According to r2SCAN, Gd replacing Li (GdLi) in ferroelectric lithium niobate [R3c] has a Bader charge of the Gd atom in charge state +2 of 2.18 e.